First-principles data

formula  method  remark  sample-to-sample spread (1σ) in the +1/-1 transition level, with each charge at its most stable site and only the hydride form at charge -1 [eV]  SD over samples of the (+1/-1) charge-transition level between the most stable sites of each charge [eV]
amorphous indium tungsten oxide (In:W = 5:1 in atomic ratio) with interstitial hydrogen  DD-PBE0  a learned potential made the glass; not checked against measurements; single trapped electrons weren't searched, and may be lower in hybrids  0.09  0.12